Calculated properties

CoSi2 (cobalt disilicide) (Fm-3m, No. 225), (111) cleavage with Cu replacing Co atoms at the fracture plane, fluorite-type structure, 2.05 Cu per nm² or 1 per 4 primitive cells of the plane, neutral cell, cut between atomic planes 1.53 Å apart, with Si outermost on both sides by DFT-r2SCAN => decohesion stress at 0.25 Å opening without atomic relaxation 26.2 GPa, decohesion stress at 0.45 Å opening without atomic relaxation 29.9 GPa, decohesion stress at 0.65 Å opening without atomic relaxation 27.6 GPa, decohesion stress at 0.9 Å opening without atomic relaxation 21.7 GPa, decohesion stress at 1.4 Å opening without atomic relaxation 7.79 GPa, decohesion stress at 2.2 Å opening without atomic relaxation 1.85 GPa
HfO2 (hafnium(IV) oxide) (Pca2_1, No. 29), (010) cleavage, polar orthorhombic structure, axes b < c < a, cut between atomic planes 0.71 Å apart, with O outermost on both sides by DFT-r2SCAN => decohesion stress at 0.15 Å opening without atomic relaxation 29.4 GPa, decohesion stress at 0.3 Å opening without atomic relaxation 42.8 GPa, decohesion stress at 0.45 Å opening without atomic relaxation 46.7 GPa, decohesion stress at 0.6 Å opening without atomic relaxation 45.1 GPa, decohesion stress at 0.8 Å opening without atomic relaxation 39.0 GPa, decohesion stress at 1.05 Å opening without atomic relaxation 29.5 GPa
MoC (molybdenum monocarbide) (P-6m2, No. 187), (0001) cleavage, WC-type structure, cut between atomic planes 1.41 Å apart, with Mo outermost on one side and C on the other by DFT-r2SCAN => decohesion stress at 0.15 Å opening without atomic relaxation 47.5 GPa, decohesion stress at 0.3 Å opening without atomic relaxation 74.3 GPa, decohesion stress at 0.45 Å opening without atomic relaxation 86.1 GPa, decohesion stress at 0.56 Å opening without atomic relaxation 88.2 GPa, decohesion stress at 0.6 Å opening without atomic relaxation 87.9 GPa, decohesion stress at 0.8 Å opening without atomic relaxation 80.6 GPa
Cu (Fm-3m), cleavage through a sheet of Sn on Cu sites in the (111) plane, 6.03 Sn per nm² or 1 per 3 primitive cells of the plane, neutral cell, cut between atomic planes 2.06 Å apart by DFT-r2SCAN => decohesion stress at 2.2 Å opening without atomic relaxation 2.03 GPa
VAl3 (vanadium trialuminide) (I4/mmm, No. 139), (101) cleavage, D022 structure, cut between atomic planes 0.85 Å apart, with Al outermost on both sides by DFT-r2SCAN (remark: r2SCAN probably overstates the clean faces' magnetism) => decohesion stress at 1.4 Å opening without atomic relaxation 14.9 GPa, decohesion stress at 1.9 Å opening without atomic relaxation 8.20 GPa, decohesion stress at 2.6 Å opening without atomic relaxation 4.13 GPa, decohesion stress at 3.6 Å opening without atomic relaxation 1.47 GPa
TaN (P-6m2), cleavage through a sheet of Cr on Ta sites in the (10-10) plane, WC-type structure, 2.95 Cr per nm² or 1 per 4 primitive cells of the plane, neutral cell, cut between atomic planes 1.70 Å apart, with N outermost on one side and Ta on the other by DFT-r2SCAN (remark: r2SCAN probably overstates the clean faces' magnetism) => decohesion stress at 0.25 Å opening without atomic relaxation 40.2 GPa, decohesion stress at 0.45 Å opening without atomic relaxation 50.0 GPa, decohesion stress at 0.52 Å opening without atomic relaxation 50.7 GPa, decohesion stress at 0.65 Å opening without atomic relaxation 49.4 GPa, decohesion stress at 0.9 Å opening without atomic relaxation 41.6 GPa, decohesion stress at 1.4 Å opening without atomic relaxation 11.6 GPa
NiSi (nickel monosilicide) (Pnma, No. 62), (100) cleavage, MnP-type structure, axes b < a < c, cut between atomic planes 0.73 Å apart, with Si outermost on both sides by DFT-r2SCAN => decohesion stress at 1.4 Å opening without atomic relaxation 18.0 GPa, decohesion stress at 1.9 Å opening without atomic relaxation 7.69 GPa, decohesion stress at 2.6 Å opening without atomic relaxation 2.71 GPa, decohesion stress at 3.6 Å opening without atomic relaxation 0.54 GPa
MoSi2 (I4/mmm), cleavage through a sheet of P on Si sites in the (001) plane, C11b structure, 2.44 P per nm² or 1 per 4 primitive cells of the plane, neutral cell, cut between atomic planes 1.33 Å apart, with Si outermost on both sides by DFT-r2SCAN => decohesion stress at 2.2 Å opening without atomic relaxation 4.22 GPa